[r2SCAN+U shifted to the HSE06 gap] MgMn2(PO4)2 in P-1: onset of direct absorption at 1 per μm = 6.08 eV, calculated onset above band gap = 1.12 eV, onset of direct absorption at 10 per μm = 7.24 eV, direct absorption at 589 nm = 0.00 per μm, efficiency of an ideal solar cell 0.5 μm thick by direct absorption = 0.0 %
[r2SCAN meta-GGA] tetragonal CaZn₄ in I4/mmm: formation energy = -0.25 eV per atom
[r2SCAN meta-GGA] V5W11 in P4/mmm: volume = 15.0 Å³ per atom
[r2SCAN meta-GGA] tetragonal ScZr₂Ni₂ in P4/mbm (remark: metallic, and in good metals electrons carry most of the heat): bulk over shear modulus = 3.41, longitudinal sound speed = 5.10 km/s, transverse sound speed = 2.34 km/s, mean sound speed = 2.64 km/s, Debye temperature = 301 K, minimum lattice thermal conductivity = 0.80 W/(m K)
[r2SCAN meta-GGA] monoclinic Gd₂O₃: elastic constant (C44) = 35.7 GPa, elastic constant (C55) = 68.7 GPa, elastic constant (C66) = 89.4 GPa, elastic constant (C15) = 17.4 GPa, elastic constant (C25) = 17.6 GPa, elastic constant (C35) = -4.1 GPa
[r2SCAN meta-GGA] orthorhombic TiCo₃Al₂ in Cmmm: largest spin moment within a sphere = 0.94 μB
[r2SCAN meta-GGA] orthorhombic Ag₅Al in Pmmn: mean interband ε2 from 800 to 2500 nm = 23
[r2SCAN meta-GGA] RbUO2(AsO4) in C2/c: distance to the next valence band = 0.07 eV
[r2SCAN+rVV10] orthorhombic CoSCl in Pmmn: formation energy = -0.71 eV per atom
[r2SCAN meta-GGA] MgTa4Ir5 in P4/mmm: colour CIELAB (L*) = 77, colour CIELAB (a*) = -2, colour CIELAB (b*) = -3, colour CIELAB (C*) = 4
[r2SCAN+rVV10] monoclinic NiMnFeSe₃ in P2₁/m: magnetic moment = 0.00 μB per atom
[r2SCAN meta-GGA] orthorhombic YAgZn₁₀ in Pmmm: interband ε2 (3 eV) = 17, interband ε2 (5 eV) = 4.9
[r2SCAN meta-GGA] ScHfNb in P4/nmm: elastic constant (C11) = 168 GPa, elastic constant (C12) = 47.4 GPa, elastic constant (C13) = 71.2 GPa, elastic constant (C33) = 113 GPa, elastic constant (C44) = 42.2 GPa, elastic constant (C66) = 44.5 GPa
[r2SCAN+SOC] C8H10Br2N6O2Zn in P-1: valence spin splitting = 0.00 meV, valence spin splitting coefficient α = 0.00 eV Å, conduction spin splitting = 0.00 meV, conduction spin splitting coefficient α = 0.00 eV Å
[r2SCAN meta-GGA] orthorhombic Ca₃Rh₂Zn₃ in Cmcm: nearest neighbours (Rh–Zn) = 2.47 Å, nearest neighbours (Ca–Zn) = 2.96 Å, nearest neighbours (Ca–Rh) = 3.02 Å
[r2SCAN+SOC] trigonal ZrWMoO₈ in P3m1: r2SCAN gap with the coupling = 3.69 eV